Computed values

Calculations on C6H12Cl2GeSe2 (110) [Cmc21, orthorhombic] (Cl termination above Cl, Ge, H, CH2, 2 H, H, C, CSe and H) with r²SCAN+rVV10 yield a surface energy of 0.26 J/m2.
Calculations on the (0001) surface of NpO2F2 (neptunyl fluoride) [R-3m, rhombohedral] (O termination above NpF2) with r²SCAN+rVV10 yield a surface energy of 0.11 J/m2.
With DFT-r2SCAN, we obtain for the (100) surface of Ti2NbP [Cmcm] (ending in Ti2NbP over Ti2NbP) a surface energy of 2.44 J/m2.
Calculations on the (11-2) surface of La11V4O26 [P-1] (ending in 6 O over 2 O) with DFT-r2SCAN yield a surface energy of 0.68 J/m2.
Calculations on the (130) surface of AgMgO2 (silver magnesium oxide) [Cmmm, orthorhombic] (half a plane of AgMg termination above O) with DFT-r2SCAN yield a surface energy of 1.19 J/m2.
When Al2O3 (phase not stated) is measured, the mean surface energy is 0.905 J/m² (polycrystal). With DFT-r2SCAN, we obtain for the (001) surface of θ-Al2O3 [C2/m] (ending in O over Al) a surface energy of 1.74 J/m2.
With DFT-r2SCAN, we obtain for the (100) surface of Mg2Pt [I4/mcm] (ending in half a plane of Pt over Mg) a surface energy of 1.33 J/m2.
Calculations on the (10-11) surface of MnPSe3 (manganese phosphorus triselenide) [R-3, rhombohedral] (Se termination above Mn, Se, Se and P) with r²SCAN+rVV10 yield a surface energy of 0.47 J/m2.
Calculations on the (101) surface of CaRh2Sn2 [P4/nmm] (ending in half a plane of Ca over RhSn) with DFT-r2SCAN yield a surface energy of 1.10 J/m2.
Calculations on wurtzite copper hydride (11-20) (CuH termination above CuH) with DFT-r2SCAN yield a surface energy of 0.52 J/m2.
Calculations on the (103) surface of YbFe2Ge2 [I4/mmm] (ending in Fe over Ge) with DFT-r2SCAN yield a surface energy of 1.14 J/m2.
Calculations on the (001) surface of BaPtAs2 (barium platinum arsenide) [Cmcm, orthorhombic] (BaPtAs2 termination above BaPtAs2) with DFT-r2SCAN yield a surface energy of 0.63 J/m2.
Calculations on the (111) surface of CuCr2Se4 [Fd-3m] (ending in half a plane of Cr over Cu) with DFT-r2SCAN yield a surface energy of 0.80 J/m2.
Calculations on VAgP2O7 (100) [P21/c, monoclinic] (O termination above O and P) with r²SCAN+U yield a surface energy of 0.62 J/m2.
Calculations on the (110) surface of Fe-Co-Ga compound FeCo3Ga4 [P4/mmm, tetragonal] (FeCo3Ga4 termination above FeCo3Ga4) with DFT-r2SCAN yield a surface energy of 1.60 J/m2.
Calculations on Li2Ag4P6O18·2H2O (100) [P-1, triclinic] (AgO2 termination above H) with DFT-r2SCAN yield a surface energy of 0.31 J/m2.
Calculations on the (100) surface of TiSnO3 [P21/m] (ending in Sn over O) with r²SCAN+rVV10 yield a surface energy of 0.35 J/m2.
Calculations on the (110) surface of Cr-Ir compound CrIr3 [Pm-3m, cubic] (half a plane of Ir termination above CrIr) with DFT-r2SCAN yield a surface energy of 3.04 J/m2.
Calculations on the (0001) surface of BaAg2S2 (barium silver sulfide) [P-3m1, trigonal] (Ag termination above S) with DFT-r2SCAN yield a surface energy of 0.39 J/m2.
With DFT-r2SCAN, we obtain for the (103) surface of HfVGe (hafnium vanadium germanide) [I4/mmm, tetragonal] (half a plane of V termination above Ge) a surface energy of 2.46 J/m2.
With DFT-r2SCAN, we obtain for orthorhombic barium digermanide (101) (Ge termination above BaGe3) a surface energy of 0.54 J/m2.
With DFT-r2SCAN, we obtain for the (110) surface of Dy-Pd-Ga compound DyPdGa2 [Cmcm, orthorhombic] (Dy termination above Pd) a surface energy of 1.50 J/m2.
Calculations on rhombohedral silver bismuth selenide (10-11) [R-3m, rhombohedral] (half a plane of Bi termination above Se) with DFT-r2SCAN yield a surface energy of 0.41 J/m2.
Calculations on La4B4Br5 (001) [C2/m, monoclinic] (half a plane of Br termination above Br and La) with r²SCAN+rVV10 yield a surface energy of 0.27 J/m2.